DFT results

compound, space group, method, calculated Eg [eV]
Na₂CdPbS₂Se₂, Fmm2, HSE06 hybrid DFT, 1.24
CsInCl₂, C2/c, DFT (PBEsol), 2.35